Simulation summary

At the PET-MAD-S 1.6 (machine-learned potential) level, ZrTaGaC (P-3m1) shows a lowest zone-center optical phonon frequency (negative if imaginary) of 70.97 cm-1. At the revTPSS level, PtCu3Al6 (P3m1) (-1.2% biaxial strain in the (0001) plane) shows a density of states within about 0.2 eV of the Fermi energy of 0.277 states/eV per atom. According to SG4, SnPtSe₄ (Imma) (remark: doubtful: the gap is so narrow that the bands may be inverted) has a harmonic average of the effective mass of holes over crystal directions of 0.479 m_e. According to PET-OMat-S (machine-learned potential), VCo₄Ga₃ (P4/mmm) has a B_0 of 170 GPa.